Simulation summary

crystal	space group	system	functional	result	experiment
NiAs-type ScTe	-	biaxially strained by +1% in the (0001) plane	PBEsol	lattice parameter along the a axis 4.083 Å; c 6.861 Å	unstrained ScTe (NiAs type, P63/mmc): a = 4.13, c = 6.749 Å
TaW$_{2}$N$_{3}$	Amm2	-1.5% (100) biaxial strain ({0001} of the parent hexagonal lattice)	PBEsol	lattice parameter along the a axis 2.900 Å; lattice parameter b 2.830 Å; c 14.71 Å	-
InGaSeTe	R3m	tellurium-site bismuth (BiTe), 1/7 substitution	r2SCAN+D3(BJ)	lattice parameter along the a axis 4.079 Å; c 24.80 Å; average distance from the impurity site to the 3 nearest atoms 2.688 Å; relative change in volume per atom -0.406 %	-
RuNiGe$_{4}$	R$\bar{3}$m	-	PBEsol	lattice parameter along the a axis 4.054 Å; c 20.14 Å; ρ 7.827 g/cc; mean nearest-neighbor separation 2.468 Å; shortest interatomic distance 2.446 Å	-
KLiSe	P4/nmm	lithium-site zinc (ZnLi), 1/16 substitution	PBEsol	lattice parameter along the a axis 4.463 Å; c 7.238 Å; average distance from the impurity site to the 4 nearest atoms 2.671 Å; relative change in volume per atom 1.152 %	-
MnP-type PtSi	-	silicon-site aluminum (AlSi), 1/16 substitution	PBE	lattice parameter along the a axis 5.658 Å; lattice parameter b 3.623 Å; c 6.012 Å; average distance from the impurity site to the 8 nearest atoms 2.662 Å; relative change in volume per atom 0.175 %	-
GeSiN2O	P1	-	r2SCAN	lattice parameter along the a axis 2.978 Å; lattice parameter b 4.774 Å; c 5.301 Å	-
LaCo$_{2}$Ge	R$\bar{3}$m	-	LDA	lattice parameter along the a axis 4.043 Å; c 14.28 Å; ρ 8.117 g/cc; mean nearest-neighbor separation 2.447 Å; average nearest-neighbor distance around Co (CN = 7) 2.439 Å	-
Sn5SiGe6	P3m1	Sb substituting for Ge (site 1 of 6), 5.56% Sb	PBEsol	lattice parameter along the a axis 4.254 Å; c 21.18 Å; average distance from the impurity site to the 4 nearest atoms 2.777 Å; relative change in volume per atom 1.484 %	-
Ba	Im-3m	-	PBEsol	lattice parameter along the a axis 4.878 Å	a = 5.01 Å (bcc, 298 K)
ilmenite-type ZnGeO$_{3}$	R$\bar{3}$	germanium-site boron (BGe), 25% B-doped	PBE	lattice parameter along the a axis 4.963 Å; c 14.27 Å; average distance from the impurity site to the 6 nearest atoms 2.104 Å; relative change in volume per atom -1.948 %	-
TaNbC$_{2}$	R$\bar{3}$m	carbon-site silicon (SiC), 1/14 substitution	PBEsol	lattice parameter along the a axis 3.181 Å; c 15.57 Å; average distance from the impurity site to the 6 nearest atoms 2.421 Å; relative change in volume per atom 3.543 %	-
Ni3Al5	C2/m	Ga substituting for Al (next to 7 Al and 5 Ni), 1 in 20	PBEsol	lattice parameter along the a axis 9.314 Å; lattice parameter b 5.419 Å; c 4.399 Å; average distance from the impurity site to the 12 nearest atoms 2.645 Å; relative change in volume per atom -0.027 %	-
Ca$_{3}$Al$_{2}$Ge$_{2}$	Immm	-	PBE	lattice parameter along the a axis 4.125 Å; lattice parameter b 4.566 Å; c 18.64 Å	-
Ta$_{3}$Nb$_{3}$Ru$_{2}$C$_{4}$	P$\bar{3}$m1	ruthenium-site germanium (GeRu), 25% Ge-doped	PBE	lattice parameter along the a axis 3.131 Å; c 18.59 Å; average distance from the impurity site to the 12 nearest atoms 2.960 Å; relative change in volume per atom 0.313 %	-
wurtzite AgBr	-	bromine-site chlorine (ClBr), 1/24 substitution	r2SCAN	lattice parameter along the a axis 4.439 Å; c 7.100 Å; average distance from the impurity site to the 4 nearest atoms 2.602 Å; relative change in volume per atom -0.554 %	-